- Ag3SbTe4 (I-42m): DFT-r2SCAN rigidity modulus 12 GPa, elastic modulus 32 GPa
- intermetallic Fe7Ni5 (#65): DFT-r2SCAN rigidity modulus 63 GPa, elastic modulus 171 GPa
- AgAl2Ge2As5 (C2): DFT-r2SCAN rigidity modulus 37 GPa, elastic modulus 95 GPa
- RuSn2 (Cmce): DFT-r2SCAN rigidity modulus 49 GPa, elastic modulus 128 GPa